Computed values

| formula | space group | system | functional | remark | result |
|---|---|---|---|---|---|
| monoclinic ZrO2 | P21/c | Al on Zr's site next to F on O's site, charge 0, on the O site with 3 Zr at 2.05 to 2.16 Å | r2SCAN | - | average partial charge from Bader analysis of 2 oxygen atoms 3.8 Å away from the defect center -1.33 e; net Bader charge of one oxygen atom located 5.2 Å from the centre of the defect -1.35 e; net Bader charge of one oxygen atom located 5.3 Å from the centre of the defect -1.31 e |
| hydroxyl-covered wurtzite-type ZnO(0001) bearing 5.6 bridge-bonded OH groups per square nanometer | - | surface O atom (bonded to Zn, and to Si of the adsorbate; accepting an H bond from O; 0.7 Å above the adsorbate-free surface's top heavy atom) beside reacted SiMe3Cl (split into C3H9Si (on O) and Cl (on Zn)), coverage 0.92 per nm² | r2SCAN on r2SCAN+rVV10 geometries | the slab has an unscreened polarization field; other products may be lower | initial-state Bader charge of O (no core hole) -1.50 e; O Bader charge (core-hole state, incl. hole charge) -0.87 e |
| monoclinic Ga<sub>2</sub>O<sub>3</sub> | - | O self-interstitial (O<sub>i</sub>), charge 0, on the O site with 3 Ga at 1.84 to 1.94 Å | r2SCAN | - | net Bader charge of one oxygen atom located 2.6 Å from the centre of the defect -1.30 e; net Bader charge of one gallium atom located 2.8 Å from the centre of the defect 2.00 e; net Bader charge of one oxygen atom located 2.9 Å from the centre of the defect -1.31 e; average partial charge from Bader analysis of 2 oxygen atoms 3.0 Å away from the defect center -1.30 e; average partial charge from Bader analysis of 2 oxygen atoms 3.1 Å away from the defect center -1.29 e; net Bader charge of one gallium atom located 3.1 Å from the centre of the defect 1.92 e |
| ZnGaInO<sub>4</sub> | P2/m | Al-vacancy pair (Al<sub>Zn</sub>–Va<sub>In</sub>), Ga and Zn ordered in rows, charge -2, on the In site with 6 O at 2.15 to 2.21 Å, atom: O with 1 Al at 1.75 Å and 2 In at 2.11 Å, 1.7 Å from the defect | r2SCAN | - | ground-state partial charge on oxygen from Bader analysis -1.43 e; Δq<sub>Bader</sub>(O) relative to the pristine bulk -0.15 e |
| hydroxyl-covered monoclinic HfO<sub>2</sub>(-111) with OH densities of 2.3 nm⁻² (terminal) and 2.3 nm⁻² (bridging) | - | surface O atom (bonded to 3 Hf, and to Al of the adsorbate; 1.3 Å below the adsorbate-free surface's top heavy atom) beside intact adsorbed AlMe3, coverage 0.76 per nm² | r2SCAN on r2SCAN+rVV10 geometries | - | initial-state Bader charge of O (no core hole) -1.46 e; O Bader charge (core-hole state, incl. hole charge) -0.88 e |
| hydroxylated (0001) surface of α-Al<sub>2</sub>O<sub>3</sub> with a bridging OH density of 15.3 nm⁻² | - | O atom (in C3H8AlO2; bonded to C and Al; accepting an H bond from O) of the adsorbed product of the step O-AlMe(OiPr)* + H2O → O-Al(OH)(OiPr)* + CH4 (earlier: AlMe2(OiPr) monomer binds at O-H and loses Me as CH4), coverage 0.73 per nm² | r2SCAN on r2SCAN+rVV10 geometries | the product may have lower forms | initial-state Bader charge of O (no core hole) -1.37 e; O Bader charge (core-hole state, incl. hole charge) -0.78 e; change in adsorbate Bader electron population from the ground state to the core-hole state (overestimates electron transfer) 0.13 |
| (010)-oriented monoclinic HfO<sub>2</sub> between two (001)-oriented TiN electrodes with O added at an areal density of 3.7 nm⁻² | - | O atom (bonded to 1 Ti at 1.98 Å and 2 Hf at 2.05 to 2.20 Å; 2.0 Å into the monoclinic HfO2(010) from the electrode's outer plane) in a stack | r2SCAN | one small model of the interface | ground-state atoms-in-molecules (AIM) charge on O -1.32 e; increase in electron population on the core-hole atom from states within about 1 eV of the Fermi energy 0.00 |
| hydroxylated hexagonal La<sub>2</sub>O<sub>3</sub>(0001) (10.0 OH/nm²) | - | surface O atom (bonded to 3 La, and to Mo of the adsorbate; 0.7 Å below the adsorbate-free surface's top heavy atom) beside the adsorbed product of the step O-H* + MoO2Cl2 → O-MoO2Cl* + HCl, coverage 0.83 per nm² | r2SCAN on r2SCAN+rVV10 geometries | one of several forms of this termination; the surface is metastable, as it has a lower form; the product may have lower forms | initial-state Bader charge of O (no core hole) -1.11 e |
| amorphous SiO2 with 4.1 F per nm² | - | surface O atom (bonded to Si, and to B of the adsorbate; level with the adsorbate-free surface's top heavy atom) beside reacted BCl3 (split into BCl2 (on O) and Cl (on Si)), coverage 0.69 per nm² | r2SCAN on r2SCAN+rVV10 geometries | one small patch, and a learned potential made the glass; the surface is metastable, as it has a lower form; other products may be lower | initial-state Bader charge of O (no core hole) -1.59 e; O Bader charge (core-hole state, incl. hole charge) -0.89 e |
| gaseous trimethoxo(pentamethylcyclopentadienyl)titanium (Ti(C5Me5)(OMe)3) | - | O atom (bonded to C and Ti; one of 3 alike), isolated molecule | r2SCAN on r2SCAN+rVV10 geometries | - | initial-state Bader charge of O (no core hole) -1.15 e; O Bader charge (core-hole state, incl. hole charge) -0.69 e; spread of initial-state O 1s binding-energy shifts over like sites (maximum minus minimum) 0.38 eV |
| metal-insulator-metal stack (amorphous SiO<sub>2</sub>, TaN(001) electrodes, O excess of 4.0 atoms/nm²) | - | O atom (bonded to 2 Si at 1.59 to 1.61 Å with an angle of 144°; 4.7 Å into the amorphous SiO2 from the electrode's outer plane) in a stack | r2SCAN | one small model of the interface | ground-state atoms-in-molecules (AIM) charge on O -1.68 e; increase in electron population on the core-hole atom from states within about 1 eV of the Fermi energy 0.00 |
| HfZrO4 | Pc | Sb on Hf's site, polar orthorhombic phase, Hf and Zr in alternate (001) planes, charge -1, atom: O with 2 Zr at 2.09 to 2.20 Å, 1 Hf at 2.10 Å and 1 Sb at 2.56 Å, 2.6 Å from the defect | r2SCAN | - | ground-state partial charge on oxygen from Bader analysis -1.33 e; Δq<sub>Bader</sub>(O) relative to the pristine bulk 0.01 e |
| anatase (TiO<sub>2</sub>) | - | F-Mg pair (F<sub>O</sub>–Mg<sub>Ti</sub>), charge -1 | r2SCAN | - | average partial charge from Bader analysis of 2 oxygen atoms 2.0 Å away from the defect center -1.17 e; average partial charge from Bader analysis of 2 titanium atoms 2.4 Å away from the defect center 2.31 e; average partial charge from Bader analysis of 2 oxygen atoms 2.4 Å away from the defect center -1.18 e; net Bader charge of one oxygen atom located 3.1 Å from the centre of the defect -1.18 e; average partial charge from Bader analysis of 4 oxygen atoms 3.2 Å away from the defect center -1.17 e; net Bader charge of one oxygen atom located 3.9 Å from the centre of the defect -1.17 e |
| TiN(111), with a full layer of O in the places of the next N, and H on one O in three | - | surface O atom (bonded to 3 Ti, and to Ga of the adsorbate; level with the adsorbate-free surface's top heavy atom) beside intact adsorbed GaMe3, coverage 1.08 per nm² | r2SCAN on r2SCAN+rVV10 geometries | an idealized termination | initial-state Bader charge of O (no core hole) -1.29 e; O Bader charge (core-hole state, incl. hole charge) -0.84 e |
| Os | P6<sub>3</sub>/mmc | vacancy-trapped oxygen, O next to 3 Os | r2SCAN | - | net Bader charge of oxygen -0.85 e; Bader atomic volume of oxygen 8.6 Å3 |
| OH/H-terminated Si(100)-(2×1) (one of each per dimer, all OH on the same side of the dimer row) | - | O atom (in CH2O2; bonded to C, and to Si of the surface) of reacted HCOOH (inserted into a surface Si-Si bond), coverage 0.85 per nm² | r2SCAN on r2SCAN+rVV10 geometries | other products may be lower | initial-state Bader charge of O (no core hole) -1.41 e; O Bader charge (core-hole state, incl. hole charge) -0.82 e; change in adsorbate Bader electron population from the ground state to the core-hole state (overestimates electron transfer) 0.32 |